## SrCaTiSnO6 in Pmmm
GGA-PBEsol results
m_h* (harmonic average over directions): 1.101 m_e

## orthorhombic YSc4InN6 in Amm2, No. 38, (001)-plane biaxial strain: -1.2%
GGA-PBEsol results
theoretical lowest direct bandgap: 0.979 eV

## rhombohedral W4CoNi in R-3m, No. 166, at a pressure of 3 GPa
GGA-PBEsol results
lattice constant a: 4.204 Å
lattice parameter c: 17.97 Å
density ρ: 15.45 g/cm3
average nearest-neighbor distance: 2.377 Å
d_min(W–first shell): 2.365 Å
longest W bond length in the first coordination shell: 2.998 Å

## CoBr2, two-dimensional crystal
LAK results
highest spin moment of any atom: 2.632 Bohr magnetons

## rhombohedral NiCu2Al in R-3m, No. 166
PET-OMat-S (machine-learned potential) results
atomic volume: 12 Å³/atom

## monoclinic MnSbO3 in C2/c, No. 15, ferromagnetic order
r²SCAN results
total magnetic moment per atom: 0.8 Bohr magnetons per atom

## rhombohedral Ti3Pb2S2 in R-3m, No. 166
DFT-LDA results
lowest zone-centre optic mode frequency (negative when imaginary): 59.12 1/cm

## Al6PAs5 in Pm, -1.5% biaxial strain in the (001) plane
GGA-PBEsol results
electron effective mass m*: 0.30 m_e